Simulation summary

Compound & Symmetry & measured & Functional & Result \\
\hline
Bi₂₄PtAs₇S₄₈ & P1, #1 & - & r2SCAN+rVV10 & density 5.91 g/cm³; energy above competing phases 60 meV/atom; cohesive energy 3.29 eV/atom \\
Ti5Sn4 & P63/mcm & - & PBEsol & density 7.11 g/cm³; energy above competing phases 13 meV/atom; states at Fermi level 0.70 per eV per atom \\
SrSn3 & R-3m & - & PBEsol & density 6.60 g/cm³; energy above competing phases -16 meV/atom; states at Fermi level 0.48 per eV per atom \\
famatinite (Cu₃SbS₄) & - & density 4.52 g/cm³ (famatinite) & r2SCAN & density 4.72 g/cm³; energy above competing phases 15 meV/atom; cohesive energy 3.57 eV/atom \\
VMo₂O₆ & P4₂/mnm, #136 & - & r2SCAN+U & density 5.70 g/cm³; energy above competing phases 14 meV/atom; states at Fermi level 0.20 per eV per atom \\
HfZr3O8 & P1 & - & r2SCAN & density 6.84 g/cm³; energy above competing phases 0 meV/atom; cohesive energy 7.60 eV/atom \\
Ca₂Cu₃ & Cmce, #64 & - & r2SCAN & density 4.56 g/cm³; energy above competing phases 9 meV/atom; cohesive energy 3.27 eV/atom; states at Fermi level 0.48 per eV per atom \\
Sc₂NpO₆ & P4₂/mnm, #136 & - & r2SCAN & density 6.12 g/cm³; energy above competing phases -25 meV/atom; cohesive energy 6.78 eV/atom \\
orthorhombic TmAlO₃ & - & - & r2SCAN & density 8.18 g/cm³; energy above competing phases 0 meV/atom \\
Mn₂Ru₃Al₄ & P3̄m1, #164 & - & r2SCAN & density 7.06 g/cm³; energy above competing phases 152 meV/atom; cohesive energy 4.88 eV/atom; states at Fermi level 0.25 per eV per atom \\
Ca₂Ga₂O₅ & Ima2, #46 & - & r2SCAN & density 4.58 g/cm³; energy above competing phases 9 meV/atom; cohesive energy 5.30 eV/atom \\
MgCr2Se4 & Fd-3m & - & r2SCAN+rVV10 & density 4.85 g/cm³; energy above competing phases -8 meV/atom; cohesive energy 3.90 eV/atom \\
CuMnTe₄ & P2/m, #10 & - & r2SCAN+rVV10 & density 6.67 g/cm³; energy above competing phases 38 meV/atom; cohesive energy 3.13 eV/atom; states at Fermi level 0.48 per eV per atom \\
Ba₂PdH₄ & Pnma, #62 & - & r2SCAN+rVV10 & density 5.51 g/cm³; energy above competing phases -16 meV/atom; cohesive energy 3.25 eV/atom \\
As₂Se₃ & R3̄m, #166 & As2Se3 (amorphous): density 4.6 g/cm³ & r2SCAN+D4 & density 5.53 g/cm³; energy above competing phases 43 meV/atom \\
YCuAl₂ & R3̄m, #166 & - & r2SCAN & density 4.79 g/cm³; energy above competing phases 19 meV/atom; cohesive energy 4.30 eV/atom; states at Fermi level 0.53 per eV per atom \\